| crystal | symmetry | method | volume [Å³ per atom] |
|---|---|---|---|
| tetragonal ordered Sn0.125Ge0.625Si0.25 | I-4 | r2SCAN meta-GGA | 23.3 |
| tetragonal SrAgGa6 | P4/mmm | r2SCAN meta-GGA | 20.3 |
| tetragonal TaTiRu4Rh2Al4 | I4mm | MACE-MPA-0 (machine-learned potential) | 14.2 |
| tetragonal SnGeSi5C | I-4 | r2SCAN meta-GGA | 18.6 |
| orthorhombic KAgF2 | Pmma | DFT (PBEsol) | 16.1 |
| rhombohedral SrCaNI | R-3m | r2SCAN meta-GGA | 24.8 |
| CdHg4Se5 | I-4 | PET-OMAD-S (machine-learned potential) | 28.7 |
| monoclinic Mg8Cu5AuGe2 | C2/m | PET-OMat-S (machine-learned potential) | 16.7 |
| orthorhombic SrSbO2Cl | Cmcm | HSE06 hybrid DFT | 18.9 |
| Hf3Zr2S2Se8 | Cm | r2SCAN+rVV10 | 24.9 |
| orthorhombic Nb4Co5NiAl2 | Amm2 | r2SCAN+rVV10 | 13.0 |
| cubic MnRh2Ga | Fm-3m | r2SCAN+rVV10 | 13.5 |
| orthorhombic Pd5AgAu2 | Cmmm | PET-MAD-S 1.6 (machine-learned potential) | 15.9 |
| Co6BSn2 | Fm-3m | r2SCAN meta-GGA | 11.7 |
| trigonal LiCrSe2 | P-3m1 | r2SCAN+rVV10 | 18.2 |
| tetragonal SrCa2NSb | P4/mmm | vdW-DF2 | 26.0 |